Computed values

DFT-PBE run on tetragonal cesium lanthanum tin oxide CsLaSn2O6 (I-42m) finished: cell volume per atom = 14.8 Å³ per atom
EAM (force field) run on monoclinic Ni-Cu compound Ni2Cu3 (C2/m), uniaxially strained by -1% along [100] finished: elastic strain energy = 0.849 meV atom⁻¹, tension-positive uniaxial stress = -2.378 GPa